Calculated properties

r²SCAN gives TiWAl6 in C2/m a mean distance d_avg of the 12 nearest atoms from the W site of 2.784 Å.

GGA-PBEsol predicts that W₅Co₂Ni₅ in C2/m has a mean distance d_avg of the 12 nearest atoms from the W site of 2.612 Å.

r²SCAN gives W₂Ir₃Co₃ in Pm a mean distance d_avg of the 12 nearest atoms from the W site of 2.659 Å.